| Crystal | Symmetry | System | Theory | Remark | Result | experiment |
|---|---|---|---|---|---|---|
| Zr3N2O3 | Cmcm | - | SevenNet-0 (machine-learned potential) | - | mean atomic volume 15 Å^3/atom | - |
| Hf2Si2PI | P4mm, No. 99 | - | optB86b-vdW | - | calculated bandgap 0.0 eV | - |
| La2HgGeO6 | P4/mmm, No. 123 | - | PBEsol | - | mean atomic volume 14 Å^3/atom | - |
| Cd3HgZn2Te6 | Cm, No. 8 | - | LAK | - | hole conductivity effective mass (directional harmonic mean) 0.226 m0 | - |
| tin monoxide | - | free-standing 2D crystal, biaxial strain ε∥ = +2% | SevenNet-0 (machine-learned potential) | - | frequency of the lowest Γ-point optical mode (negative values denote imaginary frequencies) 96.29 cm-1 | - |
| hcp Ag | P63/mmc | +3% biaxial strain in the (0001) plane | GFN1-xTB (tight binding) | - | energy difference ΔE with respect to the unstrained lattice 11.89 meV per atom; mean in-plane stress (negative in compression) 3.340 GPa | - |
| ZrPd3Si3Ge | Pm, No. 6 | - | PET-MAD-S 1.6 (machine-learned potential) | - | bulk elastic modulus 125 GPa | - |
| palmierite-type Sr3P2O8 | - | +0.8% isotropic strain within the (0001) plane | LDA | - | frequency of the lowest Γ-point optical mode (negative values denote imaginary frequencies) 50.89 cm-1; average electronic part of the relative permittivity 3.224; mean long-wavelength refractive index 1.796; birefringence n∥ − n⊥ relative to the optic axis 0.011 | - |
| C15 CaPd2 | Fd-3m, No. 227 | under 4.5 GPa | PBE | without LO-TO splitting | highest phonon wavenumber at q = 0 (without LO–TO splitting) 264 cm-1 | - |
| Rb3K3Ag2O2 | P4mm, No. 99 | - | PBE+D4 | - | mean atomic volume 33 Å^3/atom | - |
| Pb2STe | Pmm2 | -3% biaxial strain in the (100) plane | r²SCAN | - | energy difference ΔE with respect to the unstrained lattice 13.51 meV per atom; mean in-plane stress (negative in compression) -2.259 GPa | - |
| FeCoSi4 | R-3m, No. 166 | under 15 GPa | rev-vdW-DF2 | - | DOS within ~0.2 eV of EF 0.547 states/eV per atom | - |
| rhombohedral yttrium oxyfluoride | - | -2.4% isotropic strain within the (0001) plane | PBEsol | - | mean in-plane stress (negative in compression) -6.505 GPa | - |
| GeSb2SeTe3 | - | free-standing 2D crystal, -1% uniaxial strain along the shortest lattice vector | LDA | doubtful: the k-points may have missed a band edge, or a crossing of bands | calculated bandgap 0.3 eV | - |
| CoAg2Al | P3m1, No. 156 | - | PBEsol | - | formation energy from the elements 0.0 eV/atom | - |
| ScB3N4 | P-6m2, No. 187 | - | rev-vdW-DF2 | - | calculated bandgap 0.0 eV | - |
| AlGa4 | P4/nbm | - | AM05 | - | mean atomic volume 18 Å^3/atom | - |
| ScLuAl2O6 | I-42m | - | LDA | - | mean atomic volume 9 Å^3/atom | - |
| rock salt niobium carbide | Fm-3m, No. 225 | at the lattice parameters of NbN | MACE-MPA-0 (machine-learned potential) | without LO-TO splitting | highest phonon wavenumber at q = 0 (without LO–TO splitting) 474 cm-1 | unstrained NbC (Fm-3m): zone-centre TO phonon = 17 THz, or 567 cm⁻¹ (zone-centre optical mode, TO and LO not distinguished) |
| MgCdPb2O4 | P4mm, No. 99 | - | LDA | - | hole conductivity effective mass (directional harmonic mean) 0.882 m0 | - |
| HfNiGe | F-43m, No. 216 | +2% isotropic strain within the (001) plane | PBEsol | - | mean atomic volume 17 Å^3/atom | - |
| PbGe5C2 | P3m1 | - | MACE-MPA-0 (machine-learned potential) | doubtful: it includes the strain energy of another functional's geometry | formation energy from the elements 0.5 eV/atom | - |
| InAl2GaO6 | R3, No. 146 | - | PBEsol | - | formation energy from the elements -2.4 eV/atom | - |
| Nb2VPd7Ni2 | Pmmn, No. 59 | - | PBE | - | mean atomic volume 15 Å^3/atom | - |